DFT results

Zr3CN2 (P-3m1), constrained to the Ti3CN2 lattice by rSCAN -> calculated bandgap energy 0.00 eV
PoCl (C2/m), (001) plane strained biaxially by +1.5% by r2SCAN+rVV10 -> calculated bandgap energy 0.57 eV
Zn7P (Fm-3m), constrained to the Cu7P lattice by HSE12 -> calculated bandgap energy 0.00 eV
Sr4AsBiO (I4mm), constrained to the Sr4SbBiO lattice by HSE06 -> calculated bandgap energy 1.60 eV